Calculated properties

When interstitial O near the orthorhombic Hf0.5Zr0.5O2(100)/amorphous SiO2 interface (depth 1.2 Å in amorphous SiO2 measured from interface 1, bonds to 1 O and 1 Si in the +2 charge state and to 1 Hf and 1 Si in the -2 state) is calculated with HSE06 (remark: one site in one model; shallow levels aren't counted; includes a wider rearrangement of the stack; the defect moves or rebonds away from this site; its depth differs with its charge), the lowest-formation-energy charge state at the VBM of orthorhombic Hf0.5Zr0.5O2 is 2 e and the lowest-formation-energy charge state at the CBM of orthorhombic Hf0.5Zr0.5O2 is -2 e.